First-principles data

formula, space group, system, functional, result
GaAlN2, P4/mmm, at 12 GPa, HSE06, lowest optical phonon at the zone centre (negative if imaginary) 249.7 cm⁻¹
MgCdZnMoO6, R3, -, r²SCAN+D3(BJ)-ATM, lowest optical phonon at the zone centre (negative if imaginary) 70.62 cm⁻¹; mean electronic relative permittivity 5.216; long-wavelength refractive index (mean over directions) 2.284; birefringence (extraordinary less ordinary index) -0.047
ordered Ga₀.₂Al₀.₈As, I4̄, -, MACE-MPA-0 (machine-learned potential), lowest optical phonon at the zone centre (negative if imaginary) 103.2 cm⁻¹
ZnCN2, I-42d, at 2 GPa, r2SCAN, lowest optical phonon at the zone centre (negative if imaginary) 54.01 cm⁻¹
BeCdSeTe, Pmm2, +0.5% biaxial strain in the (100) plane, PET-MAD-S 1.6 (machine-learned potential), lowest optical phonon at the zone centre (negative if imaginary) 67.21 cm⁻¹
MgZnPb₂As₄, I4̄, "+2.4% [100] uniaxial strain, lateral dimensions fixed", PBEsol, lowest optical phonon at the zone centre (negative if imaginary) 45.25 cm⁻¹
NbRuO₄, Cmmm, -, PBEsol, lowest optical phonon at the zone centre (negative if imaginary) -185.9 cm⁻¹
La₄Ti₃O₁₂, R3̄, biaxially strained by -1.2% in the (112̄0) plane, PBEsol, lowest optical phonon at the zone centre (negative if imaginary) 87.10 cm⁻¹; mean electronic relative permittivity 6.127; long-wavelength refractive index (mean over directions) 2.475